At the rev-vdW-DF2//r²SCAN+rVV10 level, the reaction C6H6N* + H* → aniline at a full inhibitor layer of aniline (bound by aniline + OH* → C6H6N* + H2O; 2.7 per nm²) on amorphous MoO3 with 4.1 OH per nm² (a model of molybdenum's native oxide) (1.46 nm² cell) (remark: r2SCAN+rVV10 missed its lab check on layers' densities and losses; from a constrained structure, not a true saddle; one patch of a glass that a learned potential made) shows an activation barrier of 0.60 eV.